{"formula": "Na₂CuPS₄", "sg": "No. 82", "xc": "r²SCAN", "volume [Å3/atom]": 20.9}
{"formula": "In₄SnO₈", "sg": "No. 12", "case": "-2.4% uniaxial strain along [001]", "xc": "r2SCAN+rVV10", "volume [Å3/atom]": 13.8}